With r²SCAN, we obtain for O vacancy decorated with 2 F atoms near the amorphous HfO2/amorphous InGaZnO4 interface (2.4 Å into the amorphous InGaZnO4 from interface 1) (remark: one site in one model; includes a wider rearrangement of the stack; a lower structure may be missing; not checked against measurements) a binding energy relative to 2 separated F interstitials 5.0 Å deep in amorphous InGaZnO4 (positive for binding), with the Fermi level at the a-InGaZnO4 VBM of 1.85 eV, an E_bind (>0 if bound) with respect to 2 separate F_i at 5.0 Å inside a-InGaZnO4, EF at the a-InGaZnO4 mid-gap of 1.85 eV and an E_bind (>0 if bound) with respect to 2 separate F_i at 5.0 Å inside a-InGaZnO4, EF at the a-InGaZnO4 conduction-band minimum of 1.85 eV.